First-principles data

We ran PET-OMAD-S+D3(BJ) (machine-learned potential) on trigonal Sn2Pt2S7Se (P3m1) (remark: doubtful: it relaxed to a cell whose proportions differ from the given one's by over 8%) and found that its G_Hill is 32.72 GPa, its Hill-averaged Young's modulus is 84.09 GPa, its elastic tensor component C11 is 170.0 GPa, its elastic tensor component C12 is 62.28 GPa, its elastic tensor component C13 is 46.33 GPa and its elastic tensor component C33 is 52.85 GPa. When tetragonal Nb2ZrTiO8 (P-42m) is calculated with SevenNet-l3i5+D3(BJ) (machine-learned potential) (remark: doubtful: the cell is unstable against strain in DFT), the G_Hill is 34.82 GPa, the Hill-averaged Young's modulus is 98.48 GPa, the elastic tensor component C11 is 315.7 GPa, the elastic tensor component C12 is 192.6 GPa, the elastic tensor component C13 is 132.7 GPa and the elastic tensor component C33 is 225.6 GPa.